## Co2PtPd (space group Cmmm), no spin
TPSS results
density of electronic states g(E) within roughly 0.4 eV on either side of the Fermi level: 2.259 states/eV per atom

## Nb3WO8 (space group Cmmm), -1% biaxial strain in the (010) plane
DFT-LDA results
density of electronic states g(E) within roughly 0.4 eV on either side of the Fermi level: 0.449 states/eV per atom

## klockmannite CuSe (space group P63/mmc)
PBE+D4 results
density of electronic states g(E) within roughly 0.4 eV on either side of the Fermi level: 0.337 states/eV per atom

## ZrTa2C3 (space group P-3m1, trigonal)
r2SCAN meta-GGA results
density of electronic states g(E) within roughly 0.4 eV on either side of the Fermi level: 0.275 states/eV per atom